Calculated properties

cubic HfO2(110) (distorted by relaxation)/TiAl(101) interface, which rearranged by r²SCAN+rVV10 (remark: this method missed its lab check) => electronic permittivity of the film along the normal 4.94
I-42d CuAlTe2(110) on I-42d CuInSe2(110), fit 3 by r²SCAN+rVV10 with dielectric-dependent hybrid r²SCAN band edges (remark: this method missed its lab check) => valence offset (film less substrate) 0.18 eV, conduction offset (film less substrate) 1.63 eV
Na2S5(011)/BaO2(001) interface by r²SCAN+rVV10 => work of separation 0.26 J/m², shortest distance across 2.27 Å, interface dipole 0.05 eV
ZrN on AlGaN2(10-10) by r²SCAN with HSE06 band edges (remark: this method failed its lab check) => electron barrier 1.35 eV, hole barrier 2.83 eV
Ta(110) deposited on Sr-terminated orthorhombic perovskite-type SrZrO3(101) by r²SCAN+rVV10 (remark: this method failed a lab check: a work of adhesion's change between two substrates) => work of separation 1.43 J/m², work of adhesion (at most twice the metal's surface energy) 1.43 J/m², contact angle 120 degrees
Nb(110)/Cu2SiSe3(010) interface by r²SCAN+rVV10 => shortest distance across 2.48 Å, interface dipole -0.06 eV
I-42m Cu2ZnSiTe4(001) on Fm-3m CaS(100) by r²SCAN+rVV10 with HSE06 band edges => valence offset (film less substrate) 1.70 eV, conduction offset (film less substrate) -0.82 eV
amorphous Pr0.7Be0.3O1.35 on InGaAs2 by dielectric-dependent PBE0 (remark: a learned potential made the glass; this method failed its lab check; 4f levels left out) => theoretical insulator gap 5.475 eV
Ti(0001) deposited on β-YF3-type YF3(010) by r²SCAN+rVV10 with HSE06 band edges => electron barrier 3.05 eV
Ta2O5(100)/Na3Sb(10-10) interface by r²SCAN+rVV10 => work of separation 0.70 J/m², shortest distance across 2.18 Å, interface dipole 1.84 eV
CuBS2(101)/tetragonal ZrO2(001) interface by r²SCAN+rVV10 => work of separation 0.74 J/m², shortest distance across 1.94 Å, interface dipole -0.04 eV
ZrO2/crystalline Nb3MoC4 interface, with 7 O/nm² at the interface by r²SCAN with HSE06 band edges (remark: a learned potential made the glass; doubtful) => hole barrier 3.561 eV
Al2O3/crystalline W3VN4 interface, with 7 O/nm² at the interface by r²SCAN with HSE06 band edges (remark: a learned potential made the glass; doubtful) => hole barrier 2.455 eV
KI(110)/PtAs2(110) interface by r²SCAN+rVV10 => work of separation 0.43 J/m², shortest distance across 2.82 Å, interface dipole -1.21 eV
Nb2Se(001)/Na2HgO2(001) interface by r²SCAN+rVV10 (remark: this method failed a lab check: work of separation) => work of separation 1.60 J/m²
rhombohedral BaTiO3(11-20)/BaGeF6(01-12) heterojunction by r²SCAN+rVV10 with HSE06 band edges => valence offset (film less substrate) 3.60 eV, conduction offset (film less substrate) -1.29 eV
LaYO3(100)/Au(110) interface by r²SCAN+rVV10 (remark: this method missed its lab check) => electronic permittivity of the film along the normal 4.32
CrI3(0001)/SiO2(001) [P4_12_12] interface by r²SCAN+rVV10 => work of separation 0.31 J/m², shortest distance across 2.60 Å, interface dipole -1.59 eV
VRh3/AlGaN2(000-1) by r2SCAN meta-GGA => interface energy 1.92 J/m²
TaAs2(20-1)/Sc2O2S(0001) interface by r²SCAN+rVV10 => shortest distance across 2.06 Å, interface dipole 1.34 eV
Fm-3m ThSe(100) on I-42m Cu2CdSiTe4(001) by r²SCAN+rVV10 with HSE06 band edges (remark: this method failed a lab check: a barrier's change between two metals on one substrate) => electron barrier 0.14 eV, hole barrier 1.00 eV
P-3m1 HfSe2(0001) on Pmc21 ScAlN2(110) [wurtzite (10-10)] by r²SCAN+rVV10 with HSE06 band edges => valence offset (film less substrate) -0.17 eV, conduction offset (film less substrate) -3.38 eV
TiPt8/AlP(001) by r2SCAN meta-GGA => interface energy -0.20 J/m²
PtAl(100)/MgTiO3(10-14) interface by r²SCAN+rVV10 => shortest distance across 1.81 Å, interface dipole 0.68 eV
WC(10-10)/hexagonal CdSe(11-20) stack by r²SCAN+rVV10 with HSE06 band edges (remark: this method failed a lab check: a barrier's change between two metals on one substrate) => electron barrier 0.04 eV, hole barrier 1.41 eV
Sr2PdO3(101)/ZrSiO4(100) interface by r²SCAN+rVV10 => work of separation 0.80 J/m², shortest distance across 1.93 Å, interface dipole -2.94 eV
hexagonal MoTe2(0001)/SrZn2P2(0001) heterojunction by r²SCAN+rVV10 with HSE06 band edges => valence offset (film less substrate) -0.45 eV, conduction offset (film less substrate) -0.69 eV
Cr on AlGaAs2(110) by r²SCAN with HSE06 band edges (remark: this method failed a lab check: a barrier's change between two contacts on one III–V crystal; this method failed a lab check: a barrier's change between two nitrides or other such compounds on Si or Ge) => electron barrier 0.52 eV, hole barrier 1.22 eV
Al2O3/crystalline MoNb interface, with 2 O/nm² at the interface by r²SCAN with HSE06 band edges (remark: a learned potential made the glass; doubtful) => hole barrier 4.157 eV
Zn(0001) deposited on wolframite-type InTaO4(010) by r²SCAN+rVV10 with HSE06 band edges => electron barrier 1.65 eV
NaMgF3(001)/trigonal SiO2(10-10) interface by r²SCAN+rVV10 => shortest distance across 1.63 Å
Fm-3m MgS(100) on Pna21 BiInO3(110) by r²SCAN+rVV10 with HSE06 band edges => valence offset (film less substrate) 0.64 eV